Computed values

Zn2SiGeSb4 (Pc) | PBEsol | heat of formation: 0.1 eV atom⁻¹
Nb₅As₆ (#193) | LAK (remark: doubtful: it includes the strain energy of another functional's geometry) | heat of formation: -0.4 eV atom⁻¹
CoVAs2 (Pmn21) | PBE (remark: doubtful: it includes the strain energy of another functional's geometry) | heat of formation: -0.3 eV atom⁻¹
CuCoSeTe (#160) | PBEsol | heat of formation: 0.0 eV atom⁻¹
anatase titania | PBE | heat of formation: -3.0 eV atom⁻¹ [lab value: formation enthalpy = -939.7 kJ/mol (anatase, 298 K)]
ZnAl6SiN8 (Pm) | MACE-MPA-0+D3(BJ) (machine-learned potential) | heat of formation: -1.4 eV atom⁻¹
ordered Cd₀.₅Zn₀.₅S (#156) | PBEsol | heat of formation: -0.7 eV atom⁻¹
Sc2H3Br3 (R32) | r2SCAN+D3(BJ) (remark: doubtful: it includes the strain energy of another functional's geometry) | heat of formation: -1.3 eV atom⁻¹